crystal & symmetry & case & theory & distance from the Sn atom to its nearest neighbour, Al (charge +1) [Å] & displacement of the Sn atom from the lattice site (charge +1) [Å] & distance from the Sn atom to its nearest neighbour, Al (charge 0) [Å] & displacement of the Sn atom from the lattice site (charge 0) [Å] & distance from the Sn atom to its nearest neighbour, Al (charge -1) [Å] & displacement of the Sn atom from the lattice site (charge -1) [Å] \\
\hline
ordered AlSb0.125As0.875 & F-43m & Sn-for-Sb substitution, an ordered alloy & HSE06 & 2.59 & 0.09 & 2.57 & 0.09 & 2.54 & 0.01 \\